DFT results

hexagonal Hf₃Cu₄Ge₂ (P6̄2m), neutral Cu-site vacancy (9-fold site), calculated in a cell of 27 atoms; LAK; electronic density of states near the Fermi level (within about 0.4 eV) 0.318 states/eV per atom
trigonal Hf₄S₂Se₃Te₃ (P3m1), substitutional Ta impurity at the Hf site (site 3 of 4), 1-in-12 replacement; r2SCAN+D3(BJ) (remark: doubtful); electronic density of states near the Fermi level (within about 0.4 eV) 0.191 states/eV per atom
monoclinic HfW₂ZrSi₄ (Pm); r²SCAN; electronic density of states near the Fermi level (within about 0.4 eV) 0.458 states/eV per atom
rhombohedral Sn₂Ge₅Si (R3m), neutral Ge antisite on the Sn site (next to 4 Ge), calculated in a cell of 32 atoms; r²SCAN; electronic density of states near the Fermi level (within about 0.4 eV) 0.052 states/eV per atom
hexagonal SnMoSe₄ (P6̄m2), substitutional As impurity at the Se site (next to 3 Mo), 1-in-16 replacement; GGA-PBE; electronic density of states near the Fermi level (within about 0.4 eV) 0.337 states/eV per atom
orthorhombic Ag₄In₇Bi (Amm2), substitutional Cd impurity at the In site (site 2 of 5), dopant: Cd, 14.3%; GGA-PBE (remark: doubtful); electronic density of states near the Fermi level (within about 0.4 eV) 0.373 states/eV per atom
trigonal TaSi₄C₅ (P3m1), substitutional Ti impurity at the Ta site, 1-in-4 replacement; GGA-PBEsol; electronic density of states near the Fermi level (within about 0.4 eV) 0.190 states/eV per atom; spin polarization ratio near the Fermi energy 4.74 %; total magnetic moment per cell 1.02 μ_B; max. atomic spin moment ms 0.201 μ_B
tetragonal Fe₃Co₅Pt₂ (P4/mmm), substitutional Ga impurity at the Co site (8-fold site), 1-in-20 replacement; GGA-PBE; electronic density of states near the Fermi level (within about 0.4 eV) 0.870 states/eV per atom; spin polarization ratio near the Fermi energy -55.85 %; total magnetic moment per cell 69.11 μ_B; max. atomic spin moment ms 2.740 μ_B
tetragonal MnFe₂Ni₉ (P4/mmm); r²SCAN; electronic density of states near the Fermi level (within about 0.4 eV) 0.527 states/eV per atom; spin polarization ratio near the Fermi energy -47.54 %; max. atomic spin moment ms 3.677 μ_B
hexagonal MgZrInC (P6̄m2), substitutional O impurity at the C site, 1-in-8 replacement; GGA-PBEsol; electronic density of states near the Fermi level (within about 0.4 eV) 0.297 states/eV per atom
InAl2N2As (I-4m2); GGA-PBE; electronic density of states near the Fermi level (within about 0.4 eV) 0.144 states/eV per atom
tetragonal W₃Mo₂Ge₄Si₆ (I4mm), substitutional As impurity at the Ge site (site 1 of 4), dopant: As, 12.5%; GGA-PBE; electronic density of states near the Fermi level (within about 0.4 eV) 0.225 states/eV per atom
NaLiGaH2 (I4mm); GGA-PBE; electronic density of states near the Fermi level (within about 0.4 eV) 0.095 states/eV per atom
tetragonal NiCuAl₂ (P4/mmm), neutral Ni antisite on the Al site, calculated in a cell of 32 atoms; PW91; electronic density of states near the Fermi level (within about 0.4 eV) 0.324 states/eV per atom
Ge7C (P3m1); GFN1-xTB (tight binding); electronic density of states near the Fermi level (within about 0.4 eV) 0.136 states/eV per atom
tetragonal PtNi₂Si₃ (P4̄m2); LDA; electronic density of states near the Fermi level (within about 0.4 eV) 0.432 states/eV per atom
tetragonal HfNbCP (P4/mmm); r²SCAN; electronic density of states near the Fermi level (within about 0.4 eV) 0.433 states/eV per atom; largest normal-mode wavenumber at the simulation cell's Brillouin-zone center 452.8 cm-1
orthorhombic Au₂PbPSb (Amm2); LDA; electronic density of states near the Fermi level (within about 0.4 eV) 0.347 states/eV per atom
orthorhombic HfTiSi₄ (F222), neutral Ti-site vacancy, calculated in a cell of 36 atoms; r²SCAN; electronic density of states near the Fermi level (within about 0.4 eV) 0.347 states/eV per atom
Al2Cu (P-3m1), neutral Cu interstitial, 27-atom cell; GGA-PBE; electronic density of states near the Fermi level (within about 0.4 eV) 0.268 states/eV per atom
Ir2GeSi (Pmm2); r²SCAN; electronic density of states near the Fermi level (within about 0.4 eV) 0.406 states/eV per atom
trigonal NbW₃S₇Se (P3m1); r²SCAN; electronic density of states near the Fermi level (within about 0.4 eV) 0.202 states/eV per atom
VO₂(R), substitutional Ru impurity at the vanadium site, 1-in-8 replacement; GGA-PBE; electronic density of states near the Fermi level (within about 0.4 eV) 0.476 states/eV per atom; spin polarization ratio near the Fermi energy 70.73 %; total magnetic moment per cell 4.776 μ_B; max. atomic spin moment ms 0.871 μ_B
orthorhombic GaAlNP (Pmm2), substitutional O impurity at the P site, dopant: O, 25%; GGA-PBE; electronic density of states near the Fermi level (within about 0.4 eV) 0.122 states/eV per atom